Simulation summary

* La2CuZn4Ga3 (P-4m2): DFT (r2SCAN) electrons per atom (filled shells, La 5d) 2.4, band centre from the Fermi level (filled shells, La 5d) -2.14 eV, electrons per atom (filled shells, La 4f) 0.2, band centre from the Fermi level (filled shells, La 4f) -1.56 eV, electrons per atom (filled shells, Cu 3d) 9.7, band centre from the Fermi level (filled shells, Cu 3d) -2.83 eV
* CrMn2Co (P4/mmm): DFT (r2SCAN) electrons per atom (filled shells, Cr 3d) 5.1, band centre from the Fermi level (filled shells, Cr 3d) -2.50 eV, electrons per atom (filled shells, Mn 3d) 5.7, band centre from the Fermi level (filled shells, Mn 3d) -2.50 eV, electrons per atom (filled shells, Co 3d) 7.9, band centre from the Fermi level (filled shells, Co 3d) -1.85 eV